| formula | system | method | remark | shortest Al–O bond [angstrom] | longest Al–O bond [angstrom] | bond length d(Al-F) [angstrom] |
|---|---|---|---|---|---|---|
| fluorinated α-Al2O3(0001), with 15.3 bridging F per nm² | surface Al atom (bonded to 3 O and 2 F; 1.2 Å below the adsorbate-free surface's top heavy atom) beside reacted SiH2 (turned into FH2Si (with F from the slab, on Al)), coverage 0.73 per nm² | r2SCAN+rVV10 | other products may be lower | 1.84 | 1.87 | 1.84 |